DFT results

r2SCAN gives Co3Au3In2 [Pm] a V/N of 16.2 Å^3/atom.